First-principles data

| Crystal | Symmetry | System | Functional | Remark | Result | experiment |
|---|---|---|---|---|---|---|
| Cs2VF4 | I4/mmm | - | HSE06 | not the ground state | volume 19.6 A^3/atom | - |
| intermetallic AgZn2 | #194 | - | vdW-DF2 | - | volume 16.3 A^3/atom | - |
| titanium rhodium carbide (Ti2RhC) | #166 | (11-20) slab, 7.4 Å thin film | r²SCAN+SOC | - | E_vac − EF 3.50 eV | - |
| niobium (Nb) | #227 | (111) slab, 6.6 Å thin film | MACE-MPA-0 (machine-learned potential) | - | surface formation energy 1.96 J/m² | Nb (Im-3m): mean surface energy = 2.1 J/m² (high temperature, near melting point) |
| Ag2SiSe3(010) | #14 | 10.3 Å thin film | HISS+SOC | - | calculated bandgap energy 2.87 eV | - |
| Pt5Ni4 | - | (001) film, about 8 Å thick ({210} on the underlying cubic axes), with Au for the outermost Ni | PBEsol | - | mean distance to the closest neighbouring atom 2.645 angstrom; thickness between the outermost atoms 7.087 angstrom; substituent–host nearest-neighbor distance in the film 2.673 angstrom | - |
| palladium copper bromide (PdCuBr6) | #12 | - | PBEsol+DMFT | - | largest persistent d-electron local moment in the paramagnet 0.033 μ_B; instantaneous d-shell moment (maximum over sites) 1.006 μ_B; effective mass enhancement 1.004 | - |
| Pt3Se4Te2 | #146 | tellurium-site antimony (SbTe) (site 2 of 2), 1 out of 8 | r2SCAN | doubtful: it includes the strain energy of another functional's geometry | substitution energy E_sub -0.03 eV | - |